Calculated properties

* orthorhombic hafnium dioxide (Pca2_1, no. 29), Si-vacancy pair (Si_Hf–V_O), charge +1, spin 1/2, on the O site with 4 Hf at a mean 2.18 Å, about C1 symmetry, nucleus: Hf with 7 O at 2.06 to 2.24 Å, 3.77 Å from the atom with the most spin: PBEsol on HSE06 geometries (remark: hardly checked against measurements for such a metal; the electron may be partly the host's own; the orbital term is left out, and may be large; the isotropic part lacks core polarization) isotropic hyperfine coupling constant of ¹⁷⁷Hf 14.0 MHz, ¹⁷⁷Hf dipolar HFC A_dip (A∥ = A_iso + 2A_dip) 0.56 MHz
* amorphous mixed oxide of indium, gallium and zinc in the atomic proportions 2:3:1, O atom (bonded to 3 In and 1 Ga; to 2 In and 1 Ga without the defect; 3.74 Å from the defect) at an O vacancy (charge 0; the missing O was bonded to 2 In, 1 Ga and 1 Zn; nearest metals Zn at 1.6 Å, Ga at 1.7 Å, In at 2.4 Å, In at 2.6 Å and In at 3.5 Å): r2SCAN (remark: such values missed their lab check; a learned potential made the glass) NQCC C_Q for ¹⁷O 3.94 MHz, asymmetry parameter η of the electric field gradient tensor 0.62
* beta-trisilicon tetranitride, C-C pair (C_Si–C_Si), total magnetic moment 1 μB for q = +1 and 0 μB for q = 0, metastable configuration at q = 0: HISS + one-dimensional multiphonon theory with HSE06 coupling (remark: the pair isn't bound at some charges; such values missed their lab check badly, and real capture can be far faster) direct nonradiative multiphonon hole capture cross section at T = 300 K, initial charge state 0 3.7e-16 cm²
* gallium monophosphide, N-vacancy pair (N_P–V_P), charge 0, spin 1/2, about C1 symmetry, nucleus: Ga with 4 P at 2.36 to 2.37 Å, 3.93 Å from the atom with the most spin: HSE06 (remark: this charge is never the stable one; the isotropic part lacks core polarization) principal value of A(⁶⁹Ga) closest to zero 74.0 MHz, intermediate-magnitude principal value of the ⁶⁹Ga hyperfine tensor 75.6 MHz, principal value of A(⁶⁹Ga) with the greatest magnitude 88.2 MHz
* bare Ag(111) surface, ordered monolayer of the thiol C11H22S (R-SH → RS* + ½ H2, R = undec-10-enyl), surface density 3.97 molecules per nm², 2 in each cell: rev-vdW-DF2 (remark: this kind of calculation missed its lab check; without the metal adatoms that real thiolates bind; such changes were mostly too negative) work function difference (coated minus uncoated) -0.46 eV
* reactant complex of the gas-phase ligand exchange Ru(MeCp)2 + AlCl3 → Ru(MeCp)Cl + Al(MeCp)Cl2, spin singlet: PW6B95-D3(BJ)//ωB97X-D3(BJ) (remark: not checked against measurements) ΔH_298 with respect to the isolated reactants -71.3 kJ/mol
* initial complex formed between WBr5 and PH3 in the gas phase before protolytic cleavage to W(PH2)Br4 and HBr, 2S+1 = 2: r2SCAN-D4//ωB97X-D3(BJ) (remark: not checked against measurements; strong spin-orbit coupling is left out) ΔH_298 with respect to the isolated reactants -68.7 kJ/mol
* amorphous mixed oxide of indium, gallium and zinc in the atomic proportions 1:1:2, O atom (bonded to 2 In and 1 Ga; 2.96 Å from the defect) at interstitial H (charge -1; as a hydroxyl; nearest metals Zn at 2.5 Å, Zn at 2.6 Å, Zn at 2.6 Å, Zn at 2.6 Å and In at 2.7 Å): HSE06 on r2SCAN geometries (remark: such values missed their lab check; a learned potential made the glass; it may ionize in a larger cell; metals trap two of the electrons, and in HSE06 such forms are almost never as stable as charge +1; includes a lasting rearrangement of the glass) NQCC C_Q for ¹⁷O 5.13 MHz
* α-quartz germanium oxide (P3_121, no. 152), Al-Y pair (Al_Ge–Y_Ge), charge 0, atom: Y with 7 O at 2.05 to 2.64 Å, part of the defect: r2SCAN ΔSCF (remark: such values missed their lab check, which had only other elements) Y 3d core-level binding energy shift relative to substitutional Y on the Ge site in charge state -1 1.51 eV, initial-state Y 3d binding-energy shift with respect to the Y_Ge defect with charge -1 1.57 eV, Y 3d XPS shift due to final-state effects (referenced to yttrium substituting for germanium in the -1 charge state) -0.06 eV
* HfZrO4 (Pc), La on Zr's site next to Si on Hf's site, polar orthorhombic phase, Hf and Zr in alternate (001) planes, charge 0, spin 1/2, about C1 symmetry: DD-PBE0 on HSE06 geometries (remark: a lower, rearranged state exists) total spin population on the Hf atoms -0.02 electrons, total spin population on the La atoms 0.00 electrons, total spin population on the O atoms 1.03 electrons, total spin population on the Si atoms 0.00 electrons, total spin population on the Zr atoms -0.01 electrons
* 4H-carborundum, B-vacancy pair (B_C–V_C), C(k) and C(k) sites, total magnetization 0 μ_B (q = +1) and 1 μ_B (q = 0): DD-r2SCAN + one-dimensional multiphonon theory with HSE06 coupling (remark: from an extrapolated curve; other routes probably dominate; such values missed their lab check badly, and real capture can be far faster) electron capture cross section by direct multiphonon emission at 300 K for the defect in charge state +1 9.5e-18 cm²
* the reaction chd* → cyclo[CH2CHCHCHCHCH]* + H* on Ru(0001) precovered with 11.8 H per nm², 1.02 nm² cell, chd: 1,3-cyclohexadiene: rev-vdW-DF2 (remark: this method missed its lab check on clean surfaces' barriers; any barrier to entering the layer is left out) transition-state energy relative to the gas-phase reactant -1.47 eV
* amorphous Ga-Zn-O with Ga:Zn = 2:1, Zn atom (bonded to 5 O; 2.66 Å from the defect) at interstitial H (charge -1; as a hydroxyl; nearest metals Ga at 2.4 Å, Zn at 2.7 Å, Ga at 2.7 Å, Ga at 3.0 Å and Zn at 3.1 Å): HSE06 on r2SCAN geometries (remark: such values missed their lab check; a learned potential made the glass; metals trap two of the electrons) ⁶⁷Zn quadrupolar coupling constant C_Q -24.2 MHz
* diamond (carbon), Mg-O pair (Mg_C–O_C), charge +1, spin 3/2, about Cs symmetry, nucleus: C with 3 C at 1.49 to 1.50 Å and 1 Mg at 2.35 Å, with the most spin: PBEsol on HSE06 geometries (remark: the ground state is unsure) A_iso(¹³C) 32.5 MHz, ¹³C anisotropic hyperfine parameter b (A∥ = a + 2b) 22.9 MHz, local spin population from Voronoi analysis 0.580 electrons
* zinc-blende Si0.5Ge0.5, Ni replacing Si, an ordered alloy, charge -1, spin 1/2, about Cs symmetry, nucleus: Ni with 4 Ge at 2.29 to 2.35 Å, part of the defect and with the most spin: DD-PBE0 on HSE06 geometries (remark: not checked against measurements; not the lowest state that a search found; not HSE06's ground state) ⁶¹Ni quadrupole coupling constant -31.7 MHz
* In vacancy near the Al2O3/cation-terminated In0.5Ga0.5As(001) interface, 3.3 Å into the In0.5Ga0.5As from interface 2, the lower cation-terminated (001) face of In0.5Ga0.5As against Al2O3, at a site bonded to 4 As: r2SCAN (remark: one site in one model; one charge is only metastable; the defect moves or rebonds away from this site; the same calculation in HSE06 missed its lab check) +2/+1 trap level above the In0.5Ga0.5As valence band edge -0.53 eV
* Al(CH3)3 + NH2 → Al(CH2)(CH3)2 + NH3 (abstraction, gas phase): CCSD(T)//ωB97X-D3(BJ) (remark: the same calculation in ωB97M-V missed its lab check on activation energies) activation enthalpy at 298 K relative to the separated reactants on the doublet surface -32.1 kJ/mol
* Mo(C6H6)(CO)2 + SiH2Cl2 → Mo(SiH2Cl)(C6H6)Cl(CO)2 (gas phase, oxidative addition): PW6B95-D3(BJ)//ωB97X-D3(BJ) (remark: the same calculation in ωB97M-V missed its lab check on transition metals' reaction enthalpies; the path may end in a higher isomer of the product) reaction enthalpy ΔHr (298 K) -105.3 kJ/mol
* shorted metal-ferroelectric-metal structure of Pca2_1 ZrO2(001) with B-terminated TiB2(0001) as top and bottom electrodes, 8 cation planes thick, AlB2-type TiB2 strained to fit the film, abrupt single-domain model, polarization counted from cubic fluorite, at the interface that the polarization points toward: r2SCAN+rVV10 (remark: not checked against measurements; the film reconstructed here) interfacial separation (outermost film cations to first electrode plane) 2.25 Å, corrugation of the electrode plane nearest the film 0.41 Å, areal charge density σ of the nearer electrode half from Bader analysis -1.13 e/nm², mean Bader charge on the outermost oxygen atoms of the film -1.37 e, greatest out-of-plane protrusion of the film's O atoms past its interfacial cation layer 0.60 Å
* clean Si(001)-2×1, with its top two layers of Ge, band of the wag of AsH2 bonded to Ge (one mode per cell) at the reacting site after the step AsH3(g) → AsH2* + H* (at the two atoms of one dimer (bare Ge and bare Ge)), 2.4 nm² surface cell: PBEsol (remark: not checked against measurements; the product may have lower forms) IR intensity per cell with the field normal to the surface 2.2 km/mol
* the gas-phase reaction Al(CH3CH(CH3)O)(CH3)2 + SiCl(OSiH3)3 → Al(CH3)2Cl + Si(OSiH3)3(OCH(CH3)2), second reactant: a molecular model of a chloride; surface modeled: silica: transition-state theory with Eckart tunneling on PW6B95-D3(BJ)//ωB97X-D3(BJ) (remark: not checked against measurements; overstated, as the saddle lies below the reactants) log10(k∞/cm³ molecule⁻¹ s⁻¹) at 100 °C -14.1, log10(k∞/cm³ molecule⁻¹ s⁻¹) at 200 °C -14.9, log10(k∞/cm³ molecule⁻¹ s⁻¹) at 300 °C -15.3, log10(k∞/cm³ molecule⁻¹ s⁻¹) at 400 °C -15.6
* gaseous ZnEtF, name: ethylfluorozinc: binary-encounter-Bethe (BEB) theory on G0W0 levels//ωB97X-D3(BJ) (remark: not checked against measurements) total electron impact ionisation cross-section at 100 eV 9.86 Å², total electron impact ionisation cross-section at 200 eV 8.58 Å², total electron impact ionisation cross-section at 500 eV 5.59 Å², total electron impact ionisation cross-section at 1000 eV 3.58 Å²
* reaction Rh(C2H4)2(acac)* → Rh(C2H4)2* + acac* on Rh(211) precovered with 7.9 O per nm², 1.78 nm² cell, acac: acetylacetonate: harmonic transition-state theory on r2SCAN+rVV10//rev-vdW-DF2 (remark: the same calculation in rev-vdW-DF2 missed its lab check on clean surfaces' barriers; the surface itself rearranges; the barrier may be too high, as the path starts above the reactants' lowest state; the saddle has no imaginary mode on a rigid slab; the layer rearranges into a higher form than its reference, and a lower one may exist; DFT didn't follow the whole path; the slab's lower magnetic state isn't used; may be too fast, as any rise to the separated fragments isn't counted) log₁₀ of the forward rate constant kf (s⁻¹) at 200 °C -1.2, log₁₀ of the forward rate constant kf (s⁻¹) at 300 °C 1.3, log₁₀ of the forward rate constant kf (s⁻¹) at 400 °C 3.0
* near-interface O vacancy in HfO2/Ge(001), 4.6 Å into the amorphous HfO2 film, measured from interface 1 (top (001) surface of Ge in contact with HfO2), site with 3-fold coordination to Hf: r2SCAN (remark: one site in one model; shallow levels aren't counted; includes a wider rearrangement of the stack; a lower structure may be missing) defect charge stable across the Ge bandgap 2 e
* elementary step CCCHC(C)O* → CHCC* + CCO* over Al/Cu-terminated η2-CuAl(001) with lattice axes ordered b < c < a: optB88-vdW//rev-vdW-DF2 (remark: the same calculation in rev-vdW-DF2 missed its lab check; the surface itself rearranges; a much lower path may exist) activation energy from the adsorbed reactant 1.50 eV
* amorphous Al2SiO5, reaction Si-O + H2 → Si-H + H-O of one molecule with one Si-O bond, at one 1.64 Å bond picked as typical, with the attacked Si bonded to 4 O, and the leaving O to 1 Si and 2 Al at angles of 128° and 132° to the bond: r2SCAN+rVV10 (remark: barely checked against measurements; a learned potential made the glass; other bonds change too; probably about 0.2 eV too low, to judge by coupled cluster on molecules; the search is unsure in glasses with a metal) energy of the activated complex relative to the free gas and the bare glass 2.76 eV, activation energy Ea from the lowest-energy pre-reaction state at the bond 2.68 eV
* Sc impurity in the Σ5 (001) twist GB of fcc Cu, solute swapped for a Cu atom 1.1 Å from the plane of the boundary, one per 0.64 nm² of boundary area: r2SCAN (remark: this method missed its lab check; may depend strongly on the coverage) E_seg relative to a substitutional site in bulk Cu (negative if bound) -0.47 eV
* W(110) + 3.5 S/nm² (adsorbed on the bare surface), removal of one surface atom as W(g), 0.85 nm² supercell: rev-vdW-DF2//r2SCAN+rVV10 (remark: not checked against measurements; an upper bound) lowest removal energy found among the sites, with any ligands supplied by the surface 10.00 eV
* dissociation of adsorbed Al(C2H5)2 into adsorbed Al(C2H5) and C2H5 on the Al-terminated Ni2Al3(10-11) surface: optB88-vdW//rev-vdW-DF2 (remark: this method puts whole depositions too far uphill) energy change of the surface reaction, each species adsorbed on its own -0.69 eV
* [Mn(C6H6O7)(H2O)3] in water, octahedral, sextet, ligand bound by 1 alcohol OH and 2 carboxyl O, protonated at carboxyl O and coordinated alcohol O; ligand, in any protonation state: citrate: ωB97M-V/SMD//B3LYP-D4 with 12 explicit outer waters total intrinsic atomic orbital (IAO) charge on the outer waters 0.15 e
* interstitial C near the SiO2 interfaces with the +c and −c polar faces of 4H-SiC (interface model 3), 5.0 Å inside the a-SiO2 layer, measured from interface 2 with the C-face (000-1) of 4H-SiC, charge +2: bonded to 1 O + 1 Si, charge -2: bonded to 1 O + 2 Si: HISS (remark: one site in one model; a metastable level in HSE06; includes a wider rearrangement of the stack; the same calculation in HSE06 missed its lab check) defect level (+1/0) above EV of 4H-SiC 0.31 eV
* α-cristobalite SiO2(101) surface with 4.9 single silanol groups/nm², reaction O-H* + La(iPrCp)3 → O-La(iPrCp)2* + iPrCpH (first ligand exchange), cell area 1.63 nm²: transition-state theory on r2SCAN+rVV10 (remark: this method missed its lab check on barriers; crowded by its periodic images; the products lie above the transition state) log10 of the rate constant (s⁻¹) for reaction from the adsorbed state at 100 °C 5.3, log10 of the rate constant (s⁻¹) for reaction from the adsorbed state at 200 °C 6.9, log10 of the rate constant (s⁻¹) for reaction from the adsorbed state at 300 °C 7.9, log10 of the rate constant (s⁻¹) for reaction from the adsorbed state at 400 °C 8.6